r2SCAN run on AgCu2Al in Pm finished: unit cell dimension a = 4.543 Å, unit-cell edge length b = 2.779 Å, c-axis length = 8.942 Å, interaxial angle β in the conventional cell = 101.6 deg
PBEsol run on Ag2GeS3 in Cc, Hg substituting for Ag (site 1 of 2), 1 in 12 finished: unit cell dimension a = 6.702 Å, unit-cell edge length b = 12.03 Å, c-axis length = 6.816 Å, ⟨d⟩ from the doped site to its 4 NNs = 2.599 Å, ΔV/V (per-atom volumes) = 1.429 %